{"formula": "VPd₂", "sg": "Immm, No. 71", "xc": "DFT-r2SCAN", "density of states within about 0.4 eV of the Fermi level [states/eV per atom]": 0.797}
{"formula": "Mg₃Cd₃SeSTe₄", "sg": "Cm, No. 8", "case": "m/n superlattice, m = 1, n = 1", "xc": "DFT-PBEsol", "volume [Å³/atom]": 30.4}
{"formula": "AgHfZrPd", "sg": "P4mm, No. 99", "xc": "MS-PBEl", "remark": "doubtful: it includes the strain energy of another functional's geometry", "formation energy [eV/atom]": -0.44}
{"formula": "CuCrTe₂", "sg": "R3̄m, No. 166", "xc": "DFT-PBEsol", "magnetic moment [μB/atom]": 0.75}
{"formula": "HfVNi₂Ge₂", "sg": "Pmm2, No. 25", "case": "m/n superlattice, m = 1, n = 1", "xc": "OFR2", "density of states within about 0.4 eV of the Fermi level [states/eV per atom]": 0.767, "spin polarisation near the Fermi level [%]": 23.52, "largest spin moment on one atom [μB]": 1.599}
{"formula": "WC-type molybdenum monophosphide", "xc": "MACE-MPA-0 (machine-learned potential)", "formation energy [eV/atom]": -0.67}
{"formula": "Ag₂CuNiIn₄", "sg": "P6̄m2, No. 187", "case": "m/n superlattice, m = 2, n = 2", "xc": "optB86b-vdW", "remark": "doubtful: it includes the strain energy of another functional's geometry", "formation energy [eV/atom]": 0.08}
{"formula": "SrMg₃Ag₂", "sg": "P6/mmm, No. 191", "xc": "DFT-r2SCAN", "lattice constant a [Å]": 6.041, "lattice constant c [Å]": 4.572, "density [g/cm³]": 4.324, "mean distance to the nearest neighbour [Å]": 2.977, "mean distance from Sr to its 18 nearest neighbours [Å]": 3.688}
{"formula": "BaCo₃Pb₂", "sg": "P6/mmm, No. 191", "xc": "OFR2", "remark": "doubtful", "spin polarisation near the Fermi level [%]": -30.64, "largest spin moment on one atom [μB]": 0.340}
{"formula": "Sr₂MgH₆", "sg": "P3̄m1, No. 164", "xc": "DFT-r2SCAN", "remark": "doubtful", "electron effective mass [m_e]": 0.42}
{"formula": "Mg2Co2Ga3", "sg": "C2/m", "xc": "DFT-PBEsol", "density of states within about 0.4 eV of the Fermi level [states/eV per atom]": 0.592}
{"formula": "zinc-blende cadmium(II) selenide", "expt.": "CdSe (P63mc): bulk modulus 53 GPa", "xc": "DFT-r2SCAN", "bulk modulus [GPa]": 52}
{"formula": "MoCoRhAl₃", "sg": "Pmma, No. 51", "case": "m/n superlattice, m = 2, n = 2", "xc": "DFT-PBEsol", "volume [Å³/atom]": 13.1}
{"formula": "SrMgCoGa₂", "sg": "P4/mmm, No. 123", "xc": "DFT-HSE06", "calculated band gap [eV]": 0.00}
{"formula": "AuAlZn", "sg": "P4/mmm, No. 123", "case": "m/n superlattice, m = 2, n = 2", "xc": "optPBE-vdW", "formation energy [eV/atom]": -0.30}
{"formula": "MgZr₂In", "sg": "P4/mmm, No. 123", "xc": "MVS", "density of states within about 0.4 eV of the Fermi level [states/eV per atom]": 0.801}
{"formula": "Ca2Cu2AsSb", "sg": "Pmma", "xc": "PET-OMat-S (machine-learned potential)", "shear modulus (Hill average) [GPa]": 37.14, "Young's modulus (Hill average) [GPa]": 91.65, "Poisson's ratio (Hill average)": 0.234, "longitudinal speed of sound in a polycrystal [km/s]": 4.580, "transverse speed of sound in a polycrystal [km/s]": 2.699, "elastic Debye temperature [K]": 318.1}
{"formula": "Ce₂AgAuGe₂", "sg": "P3m1, No. 156", "case": "m/n superlattice, m = 1, n = 1", "xc": "DFT-r2SCAN", "remark": "doubtful: it includes the strain energy of another functional's geometry", "formation energy [eV/atom]": -0.67}
{"formula": "Ca₄Pt₄ZnCd", "sg": "Pmmn, No. 59", "case": "m/n superlattice, m = 2, n = 2", "xc": "DFT (LDA)", "remark": "doubtful: it includes the strain energy of another functional's geometry", "formation energy [eV/atom]": -0.85}
{"formula": "2H-tungsten telluride", "expt.": "WTe2 (Pmn21): formation enthalpy -38 kJ/mol (single crystal, 298.15 K, fluorine combustion calorimetry)", "xc": "RPA@r2SCAN", "formation energy [eV/atom]": -0.14}
{"formula": "TiCl₂Br₂", "sg": "P2/c, No. 13", "xc": "HSE06+D3", "density [g/cm³]": 3.190, "mean distance to the nearest neighbour [Å]": 2.336, "lattice constant a [Å]": 6.309, "lattice constant c [Å]": 5.971, "β of the conventional cell [°]": 103.7, "mean distance from Ti to its 6 nearest neighbours [Å]": 2.412}
{"formula": "NiPtGe4", "sg": "P21212", "case": "2 + 2 superlattice", "xc": "DFT-HSE06", "density of states within about 0.4 eV of the Fermi level [states/eV per atom]": 0.282}
{"formula": "CdSiN₂", "sg": "I4̄2d, No. 122", "xc": "RPA@r2SCAN", "formation energy [eV/atom]": -0.66}
{"formula": "NbNi", "sg": "Pmma", "expt.": "NbNi (phase not stated): formation enthalpy -45.2 kJ/mol, or -0.234 eV/atom", "xc": "DFT-r2SCAN", "formation energy [eV/atom]": -0.13}